Ba2Pa2Hf2SbN6 [I4/mmm, No. 139]; r2SCAN+rVV10; V/N 18 A^3/atom
CdSiP2 [P41212, No. 92]; r2SCAN+rVV10; density ρ 3.82 g/cm^3; energy relative to the most stable decomposition products 97 meV atom⁻¹; atomisation energy per atom 3.49 eV atom⁻¹; vs measured: CdSiP2 (chalcopyrite, I-42d): density = 4 g/cm³
TmNb3MoS8 [Cmcm, No. 63]; DFT (r2SCAN) (remark: 4f moments left out); net spin moment 0.0 μB per atom
Mg9NiAu6 [Pm-3m, No. 221]; DFT (r2SCAN); density ρ 8.72 g/cm^3; energy relative to the most stable decomposition products 48 meV atom⁻¹; atomisation energy per atom 3.01 eV atom⁻¹; DOS(EF) 0.33 per eV per atom
Sr3Al2F12 [Ia-3d, No. 230]; DFT (r2SCAN); density ρ 3.67 g/cm^3; energy relative to the most stable decomposition products 74 meV atom⁻¹; atomisation energy per atom 5.37 eV atom⁻¹
Ir2Te3Se3 [Pmn21, No. 31], spin polarisation off; r2SCAN+rVV10; V/N 23 A^3/atom
AgMnS2 [I-42d, No. 122]; DFT (r2SCAN); formation energy from the elements -0.6 eV atom⁻¹
InGa2F9 [P-3c1, No. 165]; DFT (r2SCAN); density ρ 4.73 g/cm^3; atomisation energy per atom 4.20 eV atom⁻¹
KLi2Pt6Al12 [R-3m]; DFT (r2SCAN); formation energy from the elements -0.9 eV atom⁻¹
Cd3AsCl3 [Pm, No. 6]; r2SCAN+rVV10; net spin moment 0.0 μB per atom
InAsO4 [Pnma, No. 62]; r2SCAN+rVV10; splitting between the lowest and next conduction bands at the conduction band minimum 2.53 eV; minimum splitting between the top two valence bands near the VBM 0.00 eV; minimum eigenvalue of the hole effective-mass tensor 2.09 m₀; effective hole mass mh* along the direction of largest mass 4.50 m₀; depth of the highest opposite-spin valence state below the valence band maximum 0.00 eV; separation ΔE between the top valence band and the next lower band at the hole band edge 0.08 eV
RbCu2PaS4 [Cmcm, No. 63]; DFT (r2SCAN); elastic shear modulus 18 GPa; elastic modulus (E) 45 GPa
Mg5Ni3Ta4O18 [P3, No. 143]; r2SCAN+U; density ρ 6.77 g/cm^3; energy relative to the most stable decomposition products 13 meV atom⁻¹
Ni21Cd5In9Sb7 [P3, No. 143]; DFT (r2SCAN); density ρ 9.47 g/cm^3; energy relative to the most stable decomposition products 184 meV atom⁻¹; atomisation energy per atom 3.40 eV atom⁻¹; DOS(EF) 0.33 per eV per atom
SrAl2O4 [Fd-3m, No. 227]; r2SCAN, harmonic; softest optical mode frequency at the Γ point (r2SCAN, negative for an unstable mode) 140 cm^-1; max. phonon frequency at q = 0 (r2SCAN, without NAC) 780 cm^-1; lowest r2SCAN phonon frequency at zone-boundary points q = G/2 (negative if imaginary) -41 cm^-1; frequency of the leading phonon instability in r²SCAN (negative, 0 if no mode is unstable) -41 cm^-1; highest lattice vibrational frequency from the r2SCAN meta-GGA 783 cm^-1
(101) YCo2P2 surface [I4/mmm, No. 139]; DFT (r2SCAN); specific surface energy 1.6 J m⁻²